| Compound | Space group | Functional | Calculated band gap [eV] |
|---|---|---|---|
| Ga3Al2N3As2 | Cm | optB88-vdW | 0.00 |